Computed values

Q: What does r²SCAN give for Mg₃NiRh₂Sn₃ (space group No. 189)?
A: The states at Fermi level with spin-orbit coupling is 0.38 per eV per atom.

Q: What does r²SCAN give for TiTaW (space group No. 156) (remark: metallic, and in good metals electrons carry most of the heat)?
A: The bulk over shear modulus is 2.65, the longitudinal sound speed is 4.71 km/s, the transverse sound speed is 2.36 km/s, the mean sound speed is 2.65 km/s, the Debye temperature is 308 K and the minimum lattice thermal conductivity is 0.80 W/(m K).

Task: estimate the r²SCAN result for MnNiAs (space group Pnma).
Answer: log moment slope with log volume 0.42 and hydrostatic bulk modulus 122 GPa

Q: What does r²SCAN give for CaPdAl (space group No. 189)?
A: The computed band gap is 0.00 eV.

Task: estimate the r2SCAN+rVV10 result for La3Au2Sb3 (space group P63/mmc).
Answer: bulk modulus 70 GPa

Q: What does r2SCAN+rVV10 give for C₁₂H₁₇N₃O₂S (space group No. 7)?
A: The nearest neighbours (H–O) is 1.00 Å, the nearest neighbours (H–N) is 1.02 Å, the nearest neighbours (C–H) is 1.08 Å, the nearest neighbours (C–N) is 1.28 Å, the nearest neighbours (C–O) is 1.35 Å and the nearest neighbours (C–C) is 1.38 Å.

Task: estimate the r2SCAN+rVV10 result for HgCdCl2 (space group R-3m).
Answer: distance to the next valence band 2.93 eV

Task: estimate the r²SCAN result for Mg₂Pd₃P (space group No. 166).
Answer: reflectance (450 nm) 50 %, reflectance (550 nm) 57 %, reflectance (633 nm) 61 % and reflectance (650 nm) 62 %

Q: What does r2SCAN+rVV10 give for C₆H₆CuN₂O₄ (space group No. 15)?
A: The elastic constant (C44) is 15.1 GPa, the elastic constant (C55) is 6.7 GPa, the elastic constant (C66) is 34.0 GPa, the elastic constant (C15) is -2.9 GPa, the elastic constant (C25) is -7.5 GPa and the elastic constant (C35) is -6.3 GPa.

Q: What does r²SCAN give for FeNi₅ (space group No. 65)?
A: The nearest neighbours (Fe–Ni) is 2.46 Å and the nearest neighbours (Ni–Ni) is 2.46 Å.

Q: What does r²SCAN give for YZrCu2 (space group P4/mmm)?
A: The field gradient Vzz (Cu) is -0.31 ×10²¹ V/m², the field gradient's asymmetry (Cu) is 0.00, the quadrupole coupling size (Cu) is 1.65 MHz and the highest NQR line (Cu) is 0.824 MHz.

Task: estimate the r²SCAN result for Ce3Hf2ZrP6 (space group C2/m).
Answer: states at Fermi level with spin-orbit coupling 0.74 per eV per atom